## Zn-substituted GaN (P63mc, Ga-site dopant fraction 6.25%, dopant concentration 2.7×10²¹ cm⁻³), non-SOC calculation, ordered array of neutral impurities, host at its undoped r2SCAN lattice constants
LAK on r2SCAN geometries results
remark: not checked against measurements
CBM weight on Zn: 1.4 %
CB edge exchange splitting (minority spin minus majority spin): 0.019 eV